At the r2SCAN+rVV10 level, ThB2C (Cmmm) shows a net spin moment of 0.00 μB per atom.